| Compound | Symmetry | Theory | Strongest infrared line [cm-1] | Strongest infrared line's intensity [km/mol] | Total infrared intensity [km/mol] | Highest polar longitudinal frequency [cm-1] |
|---|---|---|---|---|---|---|
| Tl3TaS4 | I-43m, No. 217 | r²SCAN+rVV10 and r²SCAN | 400 | 1231 | 2126 | 419 |
| WO(PO4) | Pna21, No. 33 | r²SCAN+U and HSE06 | 1060 | 2047 | 11259 | 1256 |
| BaNdFe2O5 | Pmma | r²SCAN+U and PBEsol+U | 296 | 1735 | 7408 | 686 |
| BaTi(AsO4)2 | C2/m, No. 12 | r2SCAN meta-GGA | 735 | 2383 | 12194 | 962 |
| Na2Cu2(P2O7)F2 | C2/c, No. 15 | PBEsol+U | 1044 | 1393 | 7117 | 1210 |
| orthorhombic Ca2Sn | - | r2SCAN meta-GGA | 128 | 271 | 919 | 206 |
| CuSc5S8 | F-43m | r2SCAN meta-GGA | 238 | 4887 | 8943 | 406 |
| La4N2S3 | C2/m, No. 12 | r²SCAN+rVV10 and r²SCAN | 485 | 2933 | 9645 | 607 |
| CoAsO4 | C2/m, No. 12 | r²SCAN+U+rVV10 and r²SCAN+U | 488 | 1123 | 3323 | 737 |
| Sr3Cr(BO3)3 | R-3, No. 148 | r²SCAN+U and HSE06 | 1189 | 4120 | 12658 | 1346 |
| wurtzite BeS | P63mc, No. 186 | r2SCAN meta-GGA | 566 | 723 | 1128 | 671 |
| In2TiO5 | Cmcm, No. 63 | r2SCAN meta-GGA | 389 | 1455 | 8743 | 822 |
| Ba4FeTaO8 | Cmmm, No. 65 | r²SCAN+U and HSE06 | 317 | 3040 | 14389 | 637 |
| Rb2PO3F | Pnma, No. 62 | r2SCAN meta-GGA | 1163 | 716 | 2434 | 1218 |
| CuMoO4-III | P-1 | PBEsol+U | 751 | 1597 | 6737 | 924 |
| MgTaNbO6 | P21212, No. 18 | r2SCAN meta-GGA | 713 | 925 | 10380 | 911 |